At the r2SCAN level, Li$_{4}$(OH)$_{3}$Br (P2$_{1}$/m) shows a bromine electric field gradient (V$_{zz}$) of 2.97 ×10²¹ V/m², an EFG asymmetry parameter η at the Br site of 0.18, a Br quadrupolar coupling constant C$_{Q}$ (absolute value) of 22.2 MHz and a highest nuclear quadrupole resonance frequency of bromine of 11.1 MHz. According to HSE06, SrYb$_{2}$(PO$_{4}$)$_{2}$·2H$_{2}$O (C2/m) has a computed minimum direct band gap of 1.74 eV, a computed SOC-corrected band gap of 1.16 eV and a computed E$_{g}$^dir (with SOC) of 1.16 eV. According to r2SCAN, MnV4Se8 (F-43m) has a minimum Mn–Se interatomic distance of 2.45 Å and a minimum V–Se interatomic distance of 2.46 Å. At the r2SCAN level, Ba$_{2}$Cd(OH)$_{6}$ (P2$_{1}$/c) shows a volume of 11 Å³ per atom. At the r2SCAN+rVV10 level, YVSe4 (P-1) shows a valence-band density-of-states effective mass of 3.5 mₑ, a valence band effective density of states N$_{v}$ at 300 K of 1.7e+20 cm⁻³ and an energy offset between the first and second valence bands of 0.03 eV. According to r2SCAN, ScRu$_{6}$Ge$_{6}$ (P6/mmm) has a scandium electric field gradient (V$_{zz}$) of -2.26 ×10²¹ V/m², an EFG asymmetry parameter η at the Sc site of 0.00, a Sc quadrupolar coupling constant C$_{Q}$ (absolute value) of 12.0 MHz, a highest nuclear quadrupole resonance frequency of scandium of 2.57 MHz, a ruthenium electric field gradient (V$_{zz}$) of 4.60 ×10²¹ V/m² and an EFG asymmetry parameter η at the Ru site of 0.90. At the r2SCAN+rVV10 level, Ba$_{2}$Pt$_{3}$AgBi$_{4}$ (P$\bar{4}$m2) shows a real permittivity ε′ at 633 nm of 0.46 and an imaginary part of the relative permittivity at 633 nm of 10. According to r2SCAN+rVV10, AsTeSe$_{4}$ (C2/m) has a number of electrons in occupied 4s states per As atom of 1.9, an arsenic 4s band centre (filled states only, Fermi level at zero) of -10.44 eV, a number of electrons in occupied 4p states per As atom of 2.8, a number of electrons in occupied 5s states per Te atom of 1.9, a tellurium 5s band centre (filled states only, Fermi level at zero) of -11.82 eV and a number of electrons in occupied 5p states per Te atom of 3.2. At the r2SCAN level, BaFeAsO (P4/nmm) shows a R(450 nm) of 28 %, a R(550 nm) of 20 %, a R(633 nm) of 23 % and a R(650 nm) of 24 %. At the r2SCAN level, Mg$_{2}$AgAl (Pmmm) shows a Bader partial charge averaged over Mg sites of 1.53 e, a Bader partial charge averaged over Ag sites of -1.71 e and a Bader partial charge averaged over Al sites of -1.35 e. At the r2SCAN level, NbRuZn$_{4}$ (F$\bar{4}$3m) shows a ⟨V$_{Bader}$⟩(Nb) of 14.9 Å3, a ⟨V$_{Bader}$⟩(Ru) of 18.7 Å3 and a ⟨V$_{Bader}$⟩(Zn) of 12.3 Å3. According to r2SCAN+rVV10, Tl$_{3}$Ca$_{2}$PaSe$_{6}$ (C2/m) has a calcium electric field gradient (V$_{zz}$) of 0.58 ×10²¹ V/m², an EFG asymmetry parameter η at the Ca site of 0.54, a Ca quadrupolar coupling constant C$_{Q}$ (absolute value) of 0.572 MHz, a highest nuclear quadrupole resonance frequency of calcium of 0.119 MHz, a protactinium electric field gradient (V$_{zz}$) of 2.94 ×10²¹ V/m² and an EFG asymmetry parameter η at the Pa site of 0.55. At the r2SCAN+rVV10 level, KAuPSe$_{2}$S (C2/m) shows a conduction-band effective mass of 0.34 mₑ. According to r2SCAN+rVV10, FeZrTe$_{2}$ (Pmna) has a minimum Fe–Te interatomic distance of 2.58 Å and a minimum Fe–Zr interatomic distance of 2.75 Å. At the r2SCAN+rVV10 level, C$_{8}$H$_{11}$ClCoN$_{3}$O$_{5}$P (C2/m) shows a local magnetic moment on Co of 2.56 μB and a local magnetic moment on Cl of 0.10 μB. At the r2SCAN level, CoGeOSe (Pca2$_{1}$) shows a ΔE$_{f}$ of -0.6 eV/atom.